{"compound": "(100) 180° DW in the tetragonal phase of PbTiO3", "method": "r²SCAN+rVV10", "remark": "this method missed its lab check", "domain wall thickness 2ξ from a hyperbolic tangent fit [Å]": 2.8}